According to rev-vdW-DF2, the band of the Sn-H stretch of SnH3 bonded to Si (the higher in wavenumber of 2 such; one mode per cell) at the reacting site after the step SnH4(g) → SnH3* + H* (at the two atoms of one dimer (bare Si and bare Si)) on Si(001)-2×1 surface without adsorbates (simulation cell of 2.4 nm²) (remark: not checked against measurements; the product may have lower forms) has an infrared band strength per cell for out-of-plane polarisation of 63 km/mol.
At the r²SCAN+rVV10 level, a surface Ir atom (bonded to 9 Ir, and to N of the adsorbate; 0.2 Å above the adsorbate-free surface's top heavy atom; one of 2 alike) beside intact adsorbed Hf(NMe2)4 on bare Ir(111) surface (adsorption density 0.98 nm⁻²) shows a smallest bonded Ir–Ir distance of 2.73 Å, a largest bonded Ir–Ir distance of 2.79 Å and a bond length between surface Ir and adsorbate N of 2.12 Å.
At the r²SCAN+rVV10 level, B2H6 on trimethylsilylated α-cristobalite SiO2(101) (2.4 OSiMe3 and 2.4 OH per nm²) (molecularly adsorbed at 0.61 per nm²) (remark: one of several forms of this termination) shows a surface distortion energy of 0.02 eV, an adsorbate contribution to the deformation energy of 0.00 eV, an adsorbate-surface interaction energy E_int at the adsorbed geometry of -0.34 eV and a nonlocal dispersion contribution to the adsorption energy of -0.23 eV.
At the HSE06 on r²SCAN+rVV10 geometries level, polar orthorhombic (Pca21) HfO2 with Co on 6.25% of the cation sites and compensating vacancies on 3.12% of the O sites (unstressed, one Hf30Co2O62 SQS, +P to −P along the lowest unconstrained path located, 32 f.u. switched) shows a calculated E_gap (at the transition state) of 4.2 eV.
At the r²SCAN with a full core hole level, an O atom (neighbours Ga at 1.85 Å (which has 4 O), In at 2.19 Å (6 O), In at 2.23 Å (6 O), In at 2.63 Å (6 O); 3.93 Å from the defect) at an O vacancy (charge +2; the missing O was bonded to 2 Ga and 1 Zn; nearest metals Ga at 2.3 Å, Zn at 2.4 Å, Ga at 2.4 Å, Ga at 3.1 Å and In at 3.5 Å) in amorphous InGaZnO4 (remark: such values missed their lab check; a learned potential made the glass) shows a chemical shift of the O K absorption edge onset vs. the same atom with the defect absent of 0.41 eV and an O K-edge NEXAFS centroid shift referenced to the same atom without the defect of -0.14 eV.
According to rev-vdW-DF2, O-covered Ni(111) surface (atomic O adlayer) (A = 0.85 nm²) (remark: not checked against measurements) has an average formation energy per adsorbed species at 1.2 per square nanometre, relative to O2 in the gas phase of -2.47 eV, an average formation energy per adsorbed species at 4.7 per square nanometre, relative to O2 in the gas phase of -2.48 eV, an average formation energy per adsorbed species at 7.1 per square nanometre, relative to O2 in the gas phase of -2.26 eV, an average formation energy per adsorbed species at 9.4 per square nanometre, relative to O2 in the gas phase of -2.10 eV, an average formation energy per adsorbed species at 10.6 per square nanometre, relative to O2 in the gas phase of -1.95 eV and an average formation energy per adsorbed species at 11.8 per square nanometre, relative to O2 in the gas phase of -1.84 eV.
According to DFT-r2SCAN, the asymmetric 44.4° grain boundary (1 -11 5)/(-1 -1 1) (Σ21) in fluorite CoSi2 has a circumradius of the largest empty Delaunay sphere through the nuclei of 2.30 Å.
According to RPBE, NH2 adsorbed on bare Rh(111) (coverage 1.01 per nm², intact) has a shortest adsorbate–surface N–Rh distance of 2.08 Å.
According to DFT-HSE06, a Si vacancy with added H near the interface of SiO2 on the polar faces of 4H-SiC (3.2 Å into the 4H-SiC from its (0001) silicon-face interface with SiO2 (interface 1)) (remark: one site in one model; not checked against measurements) has a binding energy of H relative to a free H atom (positive if bound), charge state -1 before and after binding of 4.24 eV, a binding energy of H relative to a free H atom (positive if bound), charge state -2 before and after binding of 4.30 eV, a binding energy of H relative to a free H atom (positive if bound), charge state -3 before and after binding of 4.40 eV and an E_b vs. free H atom (E_F = E_c of 4H-SiC, > 0 if bound) of 4.40 eV.
According to r²SCAN+rVV10//rev-vdW-DF2, Mo(NH2)Br4(ads) on β-Mo2N(001) (Mo/N-term.) (remark: the same calculation in rev-vdW-DF2 missed its lab check; may include the slab's own magnetism) has a formation energy referenced to solid Mo and gas-phase HBr, NH3 and H2 of -8.52 eV.
According to r²SCAN on r²SCAN+rVV10 geometries, the reaction Ge-O + HF → Ge-F + H-O of one molecule with one Ge-O bond in amorphous phase of GeO2 (scission of a representative 1.75 Å bond, with 4 O around the attacked germanium and 2 Ge subtending 132° at the leaving oxygen) (remark: not checked against measurements; a learned potential made the glass) has an energy of the pre-reaction complex relative to the gas-phase molecule and the bare glass of -0.27 eV.
According to a collision-limit estimate on ωB97M-V//PBE0-D3(BJ) with Lindemann falloff, the gas-phase reaction Al(Me-amd)(C2H5)2 → Al(Me-amd)(C2H5)(CH2) + CH3 (Me-amd: N,N'-dimethylacetamidinate) (remark: not checked against measurements) has a log10 of the upper limit to the rate constant in s⁻¹ at 300 °C in 100 Pa of N2 of -12.5.
At the r²SCAN+rVV10 level, the reaction Si-O + HF → Si-F + H-O of one molecule with one Si-O bond in amorphous phase of Al2SiO5 (in the product formed at one bond taken as typical, 1.64 Å long, attacked Si 4-fold coordinated by O, leaving O attached to 1 Si and 1 Al at 129° from the bond) (remark: a learned potential made the glass; the molecule splits at another bond first) shows a Bader effective charge of the Si being attacked of 3.26 e, a net atomic charge of the leaving O from Bader analysis of -1.48 e, an atoms-in-molecules (AIM) net charge of the molecule's fluorine of -0.87 e and a net Bader charge on the transferring H of 0.65 e.
At the rev-vdW-DF2 level, AlH3(N(CH3)3) adsorbed on Al/Ni-terminated NiAl(110) precovered with 1.2 iPr-amd per nm² (1.64 nm² cell, iPr-amd: N,N'-diisopropylacetamidinate) shows a net Bader charge of the adsorbate of 0.34 e, an adsorption-induced work function change of -0.48 eV and an upper end of the adsorbate's harmonic vibrational spectrum of 3057 cm^-1.
At the LAK on r²SCAN geometries level, a Zn atom (neighbours O at 1.92, 1.99 and 2.04 Å; nearest metal Ga at 2.54 Å; 1.7 Å from the defect) at an O vacancy holding one H (charge 0; as H on metal; the missing O was bonded to 1 Ga and 2 Zn; nearest metals Ga at 1.6 Å, Zn at 1.7 Å, Zn at 2.3 Å, Ga at 3.2 Å and Ga at 3.4 Å) in a-GaZnO (Ga:Zn = 1:1) (remark: a learned potential made the glass; this form is never the stable one in HSE06) shows a s-projected atomic spin population (PAW sphere) of 0.084 electrons, an on-site p spin magnetisation within the PAW radius of 0.077 electrons and a d-orbital spin population in the atom's PAW sphere of 0.003 electrons.
According to ωB97M-V/SMD//B3LYP-D4, the second TS in the aqueous Si-N bond-breaking reaction between HF and the Si(CH2SiH3)(OH)2-NHSiH3 cluster model of SiCN (3 further explicit waters, etchant at 1 mol/L, associative path; at this point: Si-N breaks) has a Si-N WBO (bond to leaving group) of 0.18, an IAO-derived charge of the silicon center of 1.85 e and an IAO charge on the leaving N of -0.98 e.